Simulation summary

We ran the study of adsorption in HSE06 (starting from r²SCAN+rVV10's structures) on a (211)-oriented Ti3HfMg4N8 surface in P2/m, #10 and found that its adsorption energy E_ads of CO calculated with the HSE06 hybrid functional is -1.02 eV.